DFT results

r2SCAN meta-GGA run on Ba2AgIrS4 (space group C2/m), 1 + 1 superlattice finished: mean interatomic distance between iridium and its 4 nearest neighbouring atoms = 2.354 Å, mean interatomic distance between silver and its 4 nearest neighbouring atoms = 2.525 Å